compound  system  theory  remark  effective U of the defect [eV]
+2 charged peroxide defect (self-trapped holes) in amorphous InGaZnO4 with a low density of 5.53 g cm⁻³  within a few Å of an O atom contributing to the VBM, initially fourfold coordinated by Ga (1.95 Å) and Zn (1.97, 2.04, 2.08 Å)  HSE06 (relaxed in HSE06)  a learned potential made the glass; not checked against measurements, and a related check on crystals missed; one site in one model  -1.36